CaCdZnTe2Se (C2) / LDA / orientationally averaged effective hole mass (harmonic average): 0.954 m₀